We ran r2SCAN+rVV10//rev-vdW-DF2 on N-N bond scission in adsorbed N2 to give 2 N* on Mo(110) (remark: the same calculation in rev-vdW-DF2 missed its lab check) and found that its forward barrier Ea,fwd, referenced to the adsorbed reactant is 0.69 eV and its apparent activation energy relative to the gas-phase reactant is -1.11 eV.
We ran rev-vdW-DF2 on the surface reaction Ta(NH3)I3(a) → Ta(NH2)I3(a) + H(a) on the N termination of ε-TaN(10-11) (remark: this method missed its lab check; further bonds break past the saddle) and found that its forward barrier Ea,fwd, referenced to the adsorbed reactant is 0.62 eV.
When RuO4* dissociation to RuO3* + O* on NH/Ru(0001) with 5.9 NH species/nm² (1.02 nm² surface supercell) is calculated with optB88-vdW//rev-vdW-DF2 (remark: the same calculation in rev-vdW-DF2 missed its lab check on clean surfaces' barriers; an adsorbed state may be short-lived), the forward barrier Ea,fwd, referenced to the adsorbed reactant is 0.03 eV.
When the reaction SiHF2* → SiHF* + F* on Rh(211) is calculated with RPBE//rev-vdW-DF2 (remark: only an estimate, as no saddle converged; further bonds break past the saddle), the forward barrier Ea,fwd, referenced to the adsorbed reactant is 0.85 eV.
When the reaction Nb(cyclo[CCHCHCHCH])(Cp)* → Nb(Cp)* + cyclo[CCHCHCHCH]* on Si-terminated NbSi2(10-12) is calculated with rev-vdW-DF2 (remark: this method missed its lab check; the barrier may be far too high, as the path may not begin at the reactant's lowest pose), the forward barrier Ea,fwd, referenced to the adsorbed reactant is 0.73 eV.
When the reaction CN* → C* + N* on Ir(111) precovered with 3.9 C per nm² (1.03 nm² cell) is calculated with optB88-vdW//rev-vdW-DF2 (remark: the same calculation in rev-vdW-DF2 missed its lab check on clean surfaces' barriers; the barrier may be too high, as the path starts above the reactants' lowest state; the layer rearranges into a higher form than its reference, and a lower one may exist; the search may have missed a lower arrangement of the layer), the forward barrier Ea,fwd, referenced to the adsorbed reactant is 2.40 eV, the reverse barrier referenced to the products adsorbed separately is 1.72 eV and the transition-state energy relative to that on the clean surface, both referenced to the gas phase is 0.99 eV.
When CNH(ads) → NH(ads) + C(ads) on Al-terminated Al3Ti(110) is calculated with RPBE//rev-vdW-DF2, the forward barrier Ea,fwd, referenced to the adsorbed reactant is 0.66 eV.
When the reaction cyclo[C(CH3)(SiCl2)CHCHCHCH]* → (MeCp)* + SiCl2* on Si-terminated PtSi(011) (axes b < a < c) is calculated with optB88-vdW//rev-vdW-DF2 (remark: the same calculation in rev-vdW-DF2 missed its lab check; a much lower path may exist), the forward barrier Ea,fwd, referenced to the adsorbed reactant is 1.44 eV.
When SiH3Cl* dissociation to SiH3* and Cl* on Mo/Si-terminated t-MoSi2(110) is calculated with r2SCAN+rVV10//rev-vdW-DF2 (remark: the same calculation in rev-vdW-DF2 missed its lab check; it probably has a faster way to split), the forward barrier Ea,fwd, referenced to the adsorbed reactant is 0.13 eV and the apparent activation energy relative to the gas-phase reactant is -1.50 eV.
We ran optB88-vdW//rev-vdW-DF2 on the reaction ScI* → Sc* + I* on Al/Sc-terminated Al3Sc(111) precovered with 13.8 Al per nm² (1.16 nm² surface supercell) (remark: the same calculation in rev-vdW-DF2 missed its lab check on clean surfaces' barriers; the saddle has no imaginary mode on a rigid slab) and found that its forward barrier Ea,fwd, referenced to the adsorbed reactant is 1.17 eV and its reverse barrier referenced to the products adsorbed separately is 0.07 eV.
When the reaction CHNH* → CH* + NH* on Si-terminated TaSi2(10-12) is calculated with RPBE//rev-vdW-DF2, the forward barrier Ea,fwd, referenced to the adsorbed reactant is 0.56 eV.
When bond cleavage in CH3CHC* yielding CH2CHC* and H* on the Mo/N-terminated (001) facet of β-phase Mo2N is calculated with optB88-vdW//rev-vdW-DF2 (remark: the same calculation in rev-vdW-DF2 missed its lab check), the forward barrier Ea,fwd, referenced to the adsorbed reactant is 0.81 eV.
When the reaction C2* → 2 C* on Al-terminated RuAl(100) is calculated with RPBE//rev-vdW-DF2, the forward barrier Ea,fwd, referenced to the adsorbed reactant is 2.50 eV.
We ran r2SCAN+rVV10//rev-vdW-DF2 on the reaction AlH(Cp)* → AlH* + (Cp)* on Al/Rh-terminated RhAl(110) (remark: the same calculation in rev-vdW-DF2 missed its lab check) and found that its forward barrier Ea,fwd, referenced to the adsorbed reactant is 0.35 eV.
When the decomposition of chemisorbed or physisorbed CH3I to surface-bound CH3 and I on Al/Co-terminated CoAl(110) is calculated with rev-vdW-DF2 (remark: this method missed its lab check; the program warned about an electronic state), the forward barrier Ea,fwd, referenced to the adsorbed reactant is 0.50 eV and the apparent activation energy relative to the gas-phase reactant is -0.52 eV.
When the breakup of surface-bound SiH3Cl into surface-bound SiH3 and Cl fragments on (021)-oriented, Si-terminated C49 TiSi2 (crystal axes chosen so that a < c < b) is calculated with rev-vdW-DF2 (remark: this method missed its lab check; further bonds break past the saddle), the forward barrier Ea,fwd, referenced to the adsorbed reactant is 0.07 eV and the apparent activation energy relative to the gas-phase reactant is -0.34 eV.
When the reaction Al(N(CH3)2)(dmap)* → Al(N(CH3)2)* + dmap* on Al-terminated θ-CuAl2(001) (dmap: 1-dimethylamino-2-propoxide) is calculated with r2SCAN+rVV10//rev-vdW-DF2 (remark: the same calculation in rev-vdW-DF2 missed its lab check), the forward barrier Ea,fwd, referenced to the adsorbed reactant is 1.72 eV.
We ran r2SCAN+rVV10//rev-vdW-DF2 on splitting of chemisorbed SiI2CH2CHCH2 into adsorbed SiICH2CHCH2 and an iodine adatom on Si-terminated CoSi2(111) (remark: the same calculation in rev-vdW-DF2 missed its lab check) and found that its forward barrier Ea,fwd, referenced to the adsorbed reactant is 0.21 eV.
When the reaction AlHF2* → AlHF* + F* on Al-terminated Al3Ta(110) is calculated with RPBE//rev-vdW-DF2 (remark: the top lies below the separated reactants or products), the forward barrier Ea,fwd, referenced to the adsorbed reactant is 0.67 eV and the apparent activation energy relative to the gas-phase reactant is -0.88 eV.
We ran RPBE//rev-vdW-DF2 on isomerization of cyclic CCCHCHCH(ads) to CHCHCCCH(ads) over Co/Si-terminated CoSi (100) (remark: the saddle has no imaginary mode on a rigid slab) and found that its forward barrier Ea,fwd, referenced to the adsorbed reactant is 1.34 eV.
When dissociation of adsorbed Cu(CF3C(O)CC(CF3)O) into Cu* and CF3C(O)CC(CF3)O* on Cu(111) is calculated with rev-vdW-DF2 (remark: this method missed its lab check), the forward barrier Ea,fwd, referenced to the adsorbed reactant is 0.18 eV.
When the reaction HCN* → CH* + N* on W(110) is calculated with optB88-vdW//rev-vdW-DF2 (remark: the same calculation in rev-vdW-DF2 missed its lab check), the forward barrier Ea,fwd, referenced to the adsorbed reactant is 0.92 eV and the apparent activation energy relative to the gas-phase reactant is -2.52 eV.
When dissociation of adsorbed cyclo[CH2CH2CH2CH2CHCH] into cyclo[CH2CH2CH2CHCHCH]* and H* on N/Ti-terminated TiN(100) is calculated with RPBE//rev-vdW-DF2 (remark: the reactant is unbound in this method, so this means little), the forward barrier Ea,fwd, referenced to the adsorbed reactant is 1.55 eV.
We ran optB88-vdW//rev-vdW-DF2 on the reaction cyclo[CH(SiH)CHCHCHCH]* → cyclo[CH(Si)CHCHCHCH]* + H* on Si-terminated Mo3Si(110) (remark: the same calculation in rev-vdW-DF2 missed its lab check; the top lies below the separated reactants or products) and found that its forward barrier Ea,fwd, referenced to the adsorbed reactant is 0.20 eV.
We ran optB88-vdW//rev-vdW-DF2 on *CH2CN → *CHCN + *H over Ni(111) (remark: the same calculation in rev-vdW-DF2 missed its lab check) and found that its forward barrier Ea,fwd, referenced to the adsorbed reactant is 0.93 eV.
When the decomposition of chemisorbed or physisorbed CH3CH(CH3)CH3 to surface-bound CH3CH(CH2)CH3 and H on Al/Ir-terminated IrAl(110) is calculated with RPBE//rev-vdW-DF2 (remark: the reactant is unbound in this method, so this means little), the forward barrier Ea,fwd, referenced to the adsorbed reactant is 0.82 eV.
We ran rev-vdW-DF2 on the dissociation of COH* into OH* and C* on Ni-terminated δ-Ni2Si(100) (lattice parameters b < a < c) (remark: this method missed its lab check) and found that its forward barrier Ea,fwd, referenced to the adsorbed reactant is 1.09 eV.
We ran RPBE//rev-vdW-DF2 on the reaction Al(N(CH3)2)(acac)* → Al(N(CH3)2)* + acac* on Al/Ni-terminated NiAl(110) (acac: acetylacetonate) and found that its forward barrier Ea,fwd, referenced to the adsorbed reactant is 1.84 eV.
When the reaction WF6* → WF5* + F* on Si-terminated tetragonal WSi2(112) is calculated with rev-vdW-DF2 (remark: this method missed its lab check; the saddle is mainly another motion than the bond's breaking), the forward barrier Ea,fwd, referenced to the adsorbed reactant is 0.08 eV and the apparent activation energy relative to the gas-phase reactant is -0.89 eV.
We ran RPBE//rev-vdW-DF2 on the reaction CH3CCH2N(CH3)CH3* → N(CH3)2* + CH3CCH2* on Ni/Si-terminated NiSi(111) and found that its forward barrier Ea,fwd, referenced to the adsorbed reactant is 0.87 eV.
We ran r2SCAN+rVV10//rev-vdW-DF2 on CH3CH(CH3)C(CH3)CH3* → CH3C(CH3)C(CH3)CH3* + H* on Ru/Si-terminated RuSi(110) with the CsCl structure (remark: the same calculation in rev-vdW-DF2 missed its lab check) and found that its forward barrier Ea,fwd, referenced to the adsorbed reactant is 0.38 eV.
We ran optB88-vdW//rev-vdW-DF2 on the reaction Co(Cp)* → Co* + (Cp)* on Co(0001) (remark: the same calculation in rev-vdW-DF2 missed its lab check; the saddle has no imaginary mode on a rigid slab) and found that its forward barrier Ea,fwd, referenced to the adsorbed reactant is 0.66 eV.